Experiment gives TiSrO3 (Pm-3m) a density of 5118 kg/m³ (single crystal).
Task: estimate the r²SCAN result for TiSrO3 (Ima2).
Answer: crystal density 5.10 g/cc, formation energy ΔEcp relative to the most competing phases -47 meV atom⁻¹ and cohesive energy per atom 6.45 eV atom⁻¹

Q: What does r2SCANh give for FeCo2LiS4 (C2)?
A: The theoretical Eg^dir is 1.62 eV and the crystal density is 3.34 g/cc.

Task: estimate the HSE result for BeGeN2 (Pm).
Answer: E_f -0.69 eV atom⁻¹

Q: What does r2SCAN+D4 give for LiAsTeS (P1)?
A: The crystal density is 4.23 g/cc, the formation energy ΔEcp relative to the most competing phases is 48 meV atom⁻¹ and the DOS at the Fermi level is 0.00 per eV per atom.

Task: estimate the r²SCAN result for V4GeB4C (R3m).
Answer: magnetic moment 0.00 Bohr magnetons per atom

Q: What does r2SCAN linear response give for NiCsO2 (Fd-3m)?
A: The spin-wave bandwidth (linear response) is 347 meV.

Q: What does r²SCAN give for Nb3CeO9 (Cmmm)?
A: The crystal density is 5.17 g/cc, the formation energy ΔEcp relative to the most competing phases is 7 meV atom⁻¹, the cohesive energy per atom is 6.87 eV atom⁻¹ and the DOS at the Fermi level is 0.14 per eV per atom.

Task: estimate the r2SCAN+U result for Li2CrVO4 (C2/m).
Answer: crystal density 4.24 g/cc and formation energy ΔEcp relative to the most competing phases 2 meV atom⁻¹

When Na2CO3 (C2/m) is measured, the density is 2.53 g/cm³ (specific gravity) and the cohesive energy is 2809.5 kJ/mol (298 K).
Task: estimate the GGA-PBE result for Na2CO3 (P-1).
Answer: crystal density 2.42 g/cc, formation energy ΔEcp relative to the most competing phases -227 meV atom⁻¹ and cohesive energy per atom 4.97 eV atom⁻¹

Q: What does PBE0 give for Ba2ZrReO6 (Fm-3m)?
A: The theoretical band gap is 2.22 eV.

Q: What does r2SCAN+rVV10 give for layered perovskite NiRb2F4?
A: The crystal density is 4.54 g/cc, the formation energy ΔEcp relative to the most competing phases is -11 meV atom⁻¹ and the cohesive energy per atom is 4.20 eV atom⁻¹.

Q: What does HSE give for AgKC2 (P4/mmm)?
A: The theoretical band gap is 3.24 eV.

Task: estimate the the learned potential PET-OMATPES, at its own relaxed structure and not DFT's result for Hf5U2N5 (I4/mmm).
Answer: volume of the structure optimised with an ML potential alone 13.11 A^3/atom, E_form (relaxed and evaluated with an ML potential) -1.520 eV atom⁻¹ and distance to the convex hull for the structure optimised solely with a machine-learnt potential 117 meV atom⁻¹

Q: What does r2SCAN+rVV10 give for Cs2LiCoC6N6 (Fm-3m)?
A: The crystal density is 2.90 g/cc, the formation energy ΔEcp relative to the most competing phases is 54 meV atom⁻¹ and the cohesive energy per atom is 5.47 eV atom⁻¹.

Measurements on FeI2 (P-3m1) find a formation enthalpy of -27 kcal/mol, or -0.39 eV/atom (298 K).
Task: estimate the r2SCAN+rVV10 result for 1T-FeI2.
Answer: E_f -0.30 eV atom⁻¹

Q: What does r2SCAN+rVV10 give for LiAs4O6Cl (R-3m)?
A: The magnetic moment is 0.00 Bohr magnetons per atom.